MACE-MPA-0 (machine-learned potential) run on MnPt8 (I4/mmm), +6.75% shear strain between [100] and [001] (remark: without LO-TO splitting) finished: highest zone-center phonon = 217 cm-1
MACE-MPA-0 (machine-learned potential) run on tetragonal Zr-Cu compound Zr4Cu (I4/mmm, #139) (remark: without LO-TO splitting) finished: highest zone-center phonon = 160 cm-1